| crystal | case | functional | remark | initial-state O 1s core-level binding energy shift relative to the O average in the defect-free film [eV] | initial-state oxygen 1s core-electron binding energy minus that of the same atom without the defect [eV] |
|---|---|---|---|---|---|
| low-density non-crystalline InGaZnO4 (mass density 5.53 g/cm³) | O atom (bonded to 3 In and 1 Zn; to 3 In without the defect; 3.64 Å from the defect) at interstitial H (charge +1; as a hydroxyl; nearest metals Zn at 2.6 Å, In at 2.7 Å, In at 2.8 Å, Ga at 3.2 Å and Ga at 3.2 Å) | r²SCAN | not checked against measurements; a learned potential made the glass; includes a lasting rearrangement of the glass; without the cell's charged background, about 0.2 eV higher per unit of positive charge; with the core hole its sign may differ | -0.49 | 0.27 |